Calculated properties

Sn substitutional for Cu at the θ-CuAl$_2$ (211) twin boundary, substituting on the most compressed Cu site, one solute atom per 0.74 nm²
functional: DFT-r2SCAN
remark: not checked against measurements; a lower, rearranged form isn't counted
solute segregation energy, referenced to a substitutional site in bulk CuAl$_2$ (negative values favour segregation): 0.00 eV